Within r²SCAN on HSE06 geometries, a defect pair of a substitutional vanadium impurity at the Si site and a C self-interstitial in 4H-SiC (4H polytype, charge +1, spin 1, on the quasi-cubic site of Si, about C3v symmetry, nucleus: C with 3 Si at 1.85 to 1.86 Å and 1 V at 1.97 Å, 1.97 Å from the atom with the most spin, mean of 3 alike) (remark: the ground state is unsure) is found to have a spin density integrated over the atom's Voronoi cell of 0.077 electrons.